1. hexagonal Al2InN3 in P63mc, #186: DFT (PBEsol) (remark: doubtful) total (electronic + ionic) dielectric constant 10
2. gold, -2.25% biaxial strain in the (001) plane, other dimensions held: DFT (PBEsol) mean density of states in a window of roughly ±0.2 eV centred on E_F 0.276 states/eV per atom, ⟨v_F⟩ 13.58 10⁵ m/s, E_strained − E_unstrained 21.13 meV/atom, average in-plane stress (σ_xx + σ_yy)/2 (tensile > 0) -9.363 GPa